Simulation summary

antimonselite (antimony selenide), phosphorus on the selenium site (P_Se), 4c site, 3-fold coordinated by antimony, average site–Sb distance 2.87 Å
functional: HSE06 hybrid DFT
remark: not checked against measurements
transition level ε(+/−) measured from the VBM: 0.64 eV
transition level ε(+/−) measured down from the CBM: 0.80 eV

SiH2Cl2 adsorbed on (112)-oriented, Si-terminated tetragonal WSi2 after prior adsorption of 6.4 Br atoms/nm², slab area 1.24 × 10⁻¹⁴ cm² per cell
functional: optB88-vdW//rev-vdW-DF2
remark: the same calculation in rev-vdW-DF2 missed its lab check on clean surfaces; the surface itself rearranges; an adsorbed state may be short-lived; the layer has a lower arrangement that the search missed
E_ad (negative = bound): -0.49 eV
change in adsorption energy relative to the clean surface (positive = weaker binding): -0.03 eV

gallium arsenide, palladium on the gallium site (Pd_Ga), q = 0, S = 3/2, approximately T_d symmetry
functional: r2SCAN on HSE06 geometries
remark: the ground state is unsure
sum of As atomic spin populations: 1.74 electrons
sum of Ga atomic spin populations: 0.41 electrons
sum of Pd atomic spin populations: 0.85 electrons

Si3N4 on the polar faces of GaN, Si atom (bonded to 4 N at 1.69 to 1.81 Å; 1.7 Å from the defect's centre; 3.0 Å into the amorphous Si3N4 from the interface at the N face (000-1) of GaN) at an N vacancy (charge +3; 4.0 Å into the amorphous Si3N4 from the interface at the N face (000-1) of GaN) in a stack
functional: r2SCAN ΔSCF on HSE06 geometries
remark: atoms' shifts narrowly missed their lab check; one small model of the interface; the frozen core made Si's shifts 12% too large in test molecules
ΔBE (Si 2p, same atom, with defect minus without): 2.06 eV

ferroelectric orthorhombic hafnium oxide, tantalum on the hafnium site paired with lanthanum on the hafnium site (Ta_Hf–La_Hf), energetically preferred configuration in each charge state
functional: DD-r2SCAN
remark: the supercell may bias an open shell's anisotropy; not checked against measurements
lowest of the three principal elastic dipole components, charge -3, Fermi level pinned to the VBM (positive = lattice dilation): 16.7 eV
second-largest principal value of the elastic dipole tensor P_ij at q = -3 with the Fermi level at the valence band edge (positive sign for expansion): 21.8 eV
elastic dipole tensor, max. principal value (q = -3, E_F at VBM, > 0 for expansion): 41.1 eV

CuInP2Se6 monolayer, CuInP2S6 structure type, -1% isotropic in-plane strain, structural relaxation from a polar state, polarization directed upward
functional: r2SCAN meta-GGA
remark: the same calculation in r2SCAN+rVV10 missed its lab check
height of the mobile cation above the layer's middle: 1.345 Å

a-InGaZnO (In:Ga:Zn = 3:1:1), O atom (bonded to 4 In at 2.14 to 2.41 Å), defect-free quenched configuration #6
functional: r2SCAN meta-GGA
remark: such values missed their lab check; a learned potential made the glass
C_Q(¹⁷O): 3.43 MHz
quadrupolar asymmetry: 0.87

Si-O scission by HF2⁻(aq) in Si(OH)3-OGa(OH)2(H2O) (Ga silicate cluster), associative attack at 1 molar etchant, with 3 more water molecules included explicitly
functional: r2SCAN-D4/SMD//B3LYP-D4
remark: this method missed its lab check; the metal has fewer neighbors than in many solids, so may react far more easily than its film; the metal may hold too few waters; forms with a further bridge, which can be much lower, were left out
ΔG‡(25 °C, largest rise from reactants or any earlier minimum): 46.1 kJ/mol
lg(k/s⁻¹) per bond from Eyring theory at 25 °C and c(etchant) = 1 mol/L: 4.7